HSE06 run on intermetallic PdPt5Cu2 (I4/mmm) finished: mean density of states in a window of roughly ±0.2 eV centred on EF = 0.606 states/eV per atom